Computed values

crystal	case	theory	remark	result
supported 5-atom Mn cluster on hydroxylated m-HfO2(-111) bearing 2.3 terminal and 2.3 bridging OH groups per square nanometre	most favorable adsorption geometry found, cluster unreacted with the surface	rev-vdW-DF2	the same calculation in r2SCAN+rVV10 missed its lab check; rests on an intact structure that is metastable against reacting with the surface	cluster binding energy per atom vs. separated adatoms on the surface (positive = bound) 0.97 eV; Eb = (E_slab + n E_atom − E_cluster/slab)/n 2.05 eV; binding energy relative to separate adsorbed clusters of 3 and 2 atoms (positive if bound) 1.76 eV
oxygen vacancy in amorphous In–Ga–Zn–O (In:Ga:Zn = 2:1:3)	n = 27 electron-trap sites, EF = E_CBM	HISS	a learned potential made the glass; not checked against measurements	site fraction with stable q = +2 52 %; site fraction with stable q = 0 48 %
diffusion of the pair of substitutional Sb and a vacancy on Si sites in bulk tetragonal WSi2	-	RPBE	the same calculation in r2SCAN missed its lab check	migration barrier Em 0.98 eV
the aqueous cleavage of the Si-O bond of Si(OH)2-O in the ring Si(OH)2O(SiH2O) (a cluster model of strained SiO2) by OH⁻ with N(CH3)4⁺	3 further explicit waters, etchant at 1 mol/L, its parts already together, associative path	LC-ωPBE-D3(BJ)/SMD//B3LYP-D4	this method missed its lab check; the change with temperature is unreliable	log10 k (Eyring, per bond, k in s⁻¹, 80 °C, 1 M preassociated etchant) 8.0
pristine NiAl(110)	ordered monolayer of the alcohol C12H26O (R-OH → RO* + ½ H2, R = dodecyl)	BEEF-vdW on rev-vdW-DF2 geometries	not checked against measurements; a small difference, which magnifies errors	incremental reaction energy per added molecule (3.46 → 4.33 nm⁻², negative if exothermic) -1.6 eV
Al(CH3)* + H* -> Al* + CH4* on RuAl(110) (Al/Ru termination)	-	harmonic transition-state theory on rev-vdW-DF2	this method missed its lab check on barriers	log10 of the forward rate coefficient in s⁻¹ per surface site at 200 °C, for unit coverages of the reactants -5.3; log10 of the forward rate coefficient in s⁻¹ per surface site at 300 °C, for unit coverages of the reactants -2.1; log10 of the forward rate coefficient in s⁻¹ per surface site at 400 °C, for unit coverages of the reactants 0.1; 300 °C reverse rate constant per site at unit coverages, log10(k/s⁻¹) 2.2
otherwise clean InP(110)	reaction Al(CH3)2* → AlCH3* + CH3* (decomposition of an adsorbed fragment; the group's CH3 moves to a surface In atom that is bonded to its site, and its Al atom bonds to a surface P atom that is two bonds from its site) at two bonded surface atoms (In-CH3 and P-Al(CH3)2), 1.47 nm² cell	rev-vdW-DF2//r2SCAN+rVV10	r2SCAN+rVV10 missed its lab check on barriers; the surface rearranged as it relaxed	Ea from the start of the path 0.72 eV; activation energy for the back reaction 0.29 eV
MoO2Cl2 adsorbed on AlN(0001), with OH on three in four of the top Al atoms and H2O on the rest	coverage 1.00 per nm², intact	RPBE-D3//r2SCAN+rVV10	not checked against measurements; the slab has an unscreened polarization field; the surface is metastable, as it has a lower form	ΔE_ads (negative means binding) -0.56 eV
2H-MoS2 (space group P63/mmc) with Tc replacing 4.17% of the Mo atoms (7.7×10²⁰ cm⁻³)	bulk, supercell with neutral dopants, fixed undoped r2SCAN+rVV10 lattice, Wyckoff site symmetry mm2, spin-orbit coupling omitted	r2SCAN on r2SCAN+rVV10 geometries	not checked against measurements; another form is close in energy, and other methods may prefer it	theoretical center of gravity of the majority-spin in-gap impurity band relative to the valence-band maximum 0.65 eV; theoretical low-energy edge of the spin-majority impurity band (IB) in the forbidden gap, measured from the VB top 0.48 eV; theoretical energy above Ev of the top of the majority-spin impurity band in the band gap 0.73 eV; filling fraction of the dopant-induced majority-spin band in the gap 99 %; Tc contribution to the majority-spin impurity band in the band gap 30 %; weight on the first coordination shell of Tc of the majority-spin impurity band (IB) within the bandgap 15 %
slab of Ge(111) whose top-layer atoms are each capped with one H	etch step (*Ge)SiH2F + HF(g) → *GeH + SiH2F2(g) (HF breaking the last Si-Ge back bond), simulation cell of 1.25 nm²	HSE06-D3(BJ)//r2SCAN+rVV10 with a CCSD(T) cluster correction	not checked against measurements	adsorption energy E_ads before reaction (negative = exothermic) -0.26 eV; ΔE (separated reactants → separated products) -1.15 eV; E(adsorbed products) − E(separated reactants) -1.28 eV; desorption energy of the gas-phase product 0.14 eV
reaction Hf(CH3)(Cp)* → Hf(CH3)* + (Cp)* on Hf/N-terminated HfN(100)	-	rev-vdW-DF2	DFT didn't follow the whole path	dTS(Hf-C), breaking bond 2.92 angstrom; transition-state imaginary-mode wavenumber with immobile slab atoms, sign dropped 52 cm-1; q_Bader(ads) at the TS -0.65 e; ZPE difference between transition state and initial state -0.07 eV
[Pb(C6H4O7)(H2O)]²⁻(aq)	distorted seesaw, singlet, ligand bound by 1 alcohol O and 2 carboxyl O; ligand, in any protonation state: citrate	B3LYP-D4/C-PCM with no outer waters	-	internuclear distance between the most positively charged H and the O bonded to it 0.969 angstrom; E_ZPE 336.1 kJ mol⁻¹; co-ordination number of the lead centre 4